crystal; symmetry; system; functional; remark; result
diamond cubic elemental silicon; Fd-3m, #227; Zn_Si, defect charge -2, concentration 1e20 cm⁻³, carrier-phonon scattering not included; HSE06 (partly with r2SCAN force constants) + T-matrix and Boltzmann transport; the same calculation in r2SCAN missed its lab check on dopants that give free carriers; "loss of lattice thermal conductivity (LTC) at 300 K 47 %; thermal resistivity increment ΔW (300 K) 5.1 m K/kW"
Ga2O3 in the amorphous phase; -; "Ga atom (bonded to 4 O; to 5 O without the defect; 3.90 Å from the defect) at an O vacancy (charge +2; the missing O was bonded to 3 Ga; nearest metals Ga at 1.9 Å, Ga at 2.0 Å, Ga at 2.1 Å, Ga at 2.7 Å and Ga at 2.9 Å)"; DFT-r2SCAN; "not checked against measurements; a learned potential made the glass; without the cell's charged background, about 0.2 eV higher per unit of positive charge; with the core hole its sign may differ"; "initial-state chemical shift of the Ga 1s binding energy from its mean in the defect-free film 0.10 eV; initial-state ΔBE(Ga 1s) vs. the same atom without the defect 0.22 eV"
Zr–Ag pair (neutral atoms, isolated); -; most stable electronic state found, E = 0 for the dissociated atoms; scalar-relativistic PBE0; not checked against measurements; "interaction energy ΔE_int at 0.7 Å 928.3 eV; interaction energy ΔE_int at 0.8 Å 550.1 eV; interaction energy ΔE_int at 0.9 Å 328.4 eV; interaction energy ΔE_int at 1 Å 201.4 eV; interaction energy ΔE_int at 1.1 Å 126.7 eV; interaction energy ΔE_int at 1.2 Å 81.22 eV"
an N vacancy near the interface of Si3N4 on the polar faces of GaN; -; 4.0 Å into the amorphous Si3N4 from interface 2, the N face, (000-1), of GaN against Si3N4, at a site bonded to 3 Si; DFT-HSE06; one site in one model; "total spin magnetic moment (q = 0) 1 μB; shortest Si–Si internuclear distance across the vacancy with defect charge q = 0 2.47 Å; Hirshfeld spin on the main spin-bearing atom, Si, q = 0 0.33 μB"
a free-standing (111) film of 3 cation layers cut from polar orthorhombic (Pca21) HfO2; -; polar axis c, with 1 × (F⁻ added on the positive face and O replaced by F on the negative face) per 45 Å² cell; r2SCAN+rVV10; not checked against measurements; "mean cation–anion bond length in cation layer 1 (numbered from the positively polarized face) 2.111 Å; mean cation–anion bond length in cation layer 2 (numbered from the positively polarized face) 2.129 Å; mean cation–anion bond length in cation layer 3 (numbered from the positively polarized face) 2.106 Å"
clean Cu(111); -; "reaction C5HF6O2* + H2O → Hhfac + OH* at a full inhibitor layer of hexafluoroacetylacetone (enol) (bound by Hhfac → C5HO2F6* + ½ H2; 2.7 per nm²), 1.48 nm² periodic slab model"; RPBE//r2SCAN+rVV10; "r2SCAN+rVV10 missed its lab check on layers' densities and losses; includes a rearrangement of the surface"; Ea from the adsorbed state 1.52 eV
reaction Al(Me-amd)(CH3)* → Al(Me-amd)* + CH3* on Ru(10-15); -; Me-amd: N,N'-dimethylacetamidinate; r2SCAN+rVV10//rev-vdW-DF2; the same calculation in rev-vdW-DF2 missed its lab check; transition-state energy relative to the adsorbed reactant 0.00 eV
zinc-blende gallium(III) arsenide; F-43m, #216; Sn_Ga, defect charge +1, concentration 1e20 cm⁻³, carrier-phonon scattering not included; HSE06 (partly with r2SCAN force constants) + T-matrix and Boltzmann transport; "the same calculation in r2SCAN missed its lab check on dopants that give free carriers; the defect's scattering is probably a little low"; "loss of lattice thermal conductivity (LTC) at 300 K 19 %; thermal resistivity increment ΔW (300 K) 5.2 m K/kW"
reaction IrO(cod)* → Ir(cod)* + O* on Ir(111); -; cod: 1,5-cyclooctadiene; rev-vdW-DF2; -; "length of the breaking Ir-O bond in the transition state 2.33 Å; abs(ν_imag) at the TS, rigid slab 49 1/cm; net Bader charge of the adsorbate at the transition state -0.29 e; zero-point energy contribution to the forward activation barrier -0.04 eV"
α-cristobalite SiO2(101) with 4.9 single silanols per nm²; -; "Al atom (in AlClHO; bonded to O and Cl, and to 2 O of the surface) of the adsorbed product of the step O-AlCl2* + H2O → O-AlCl(OH)* + HCl (earlier: AlCl3 monomer binds at O-H and loses Cl as HCl), coverage 0.61 per nm²"; r2SCAN ΔSCF on r2SCAN+rVV10 geometries; "its lab check passed, but had no case like this; its calibration, in a metal, may not carry over; the product may have lower forms"; Al 2p3/2 binding energy (referenced to the vacuum level of the adsorbate-free surface, calibrated to one measured line) 80.73 eV
BaSnO3 with the perovskite structure; -; (001) layer biaxially strained by -3%, I4/mcm space group; r2SCAN+rVV10; not checked against measurements; "strain energy relative to the unstrained cell 141.2 meV per formula unit; average biaxial stress (+ tensile, − compressive) -10.8 GPa"
the aqueous cleavage of the Si-N bond of Si(NH2)2F-NHSiH3 (a cluster model of silicon nitride) by H3PO4; -; 4 further explicit waters, etchant at 1 mol/L, associative path; PBE0-D3(BJ)/SMD//B3LYP-D4; "this method missed its lab check; the change with temperature is unreliable; probably overstates the barrier, as another protonated group would leave first; ωB97M-V's Si-N barriers are far below those from measured etch rates"; "log₁₀(k_TST/s⁻¹) per bond (80 °C, [etchant] = 1 M) 7.3; log₁₀(k_TST/s⁻¹) per bond (160 °C, [etchant] = 1 M) 8.5"
gaseous AgCp; -; -; PBE0-D3(BJ); -; "magnitude of the dipole moment 3.79 D; HOMO energy, E_HOMO -5.67 eV; theoretical ΔE_HOMO-LUMO 3.11 eV; zero-point vibrational energy 215.2 kJ mol⁻¹; S° at T = 298 K 333 J/(mol K); harmonic frequency of the strongest IR band 747 1/cm"
gaseous Mo(NtBu)2Me2; -; name: bis(tert-butylimido)dimethylmolybdenum; ωB97X-D3(BJ); -; "Hirshfeld charge of the molybdenum atom 0.73 e; Hirshfeld charge on each tert-butylimido ligand -0.20 e; Hirshfeld charge q(CH3) of each methyl ligand -0.16 e"
CH3CH2C* → CH3CHC* + H* on Rh(111); -; -; r2SCAN+rVV10//rev-vdW-DF2; "the same calculation in rev-vdW-DF2 missed its lab check; the slab's lower magnetic state isn't used"; transition-state energy relative to the adsorbed reactant 0.71 eV
ZrO2(-111) (monoclinic, hydroxylated, 4.5 bridging OH/nm²); -; "band of the skeletal bend at Zr bonded to seven O (mixed with the skeletal bend at Mo bonded to Cl and four O; 3 modes per cell) at the reacting site after the step O-H* + MoO2Cl2 → O-MoO2Cl* + HCl, slab model with a cell area of 1.3 nm²"; rev-vdW-DF2; "such values missed their lab check in r2SCAN+rVV10; the product may have lower forms; less sure, as it couples to atoms that were held"; intensity-weighted average harmonic wavenumber 488 1/cm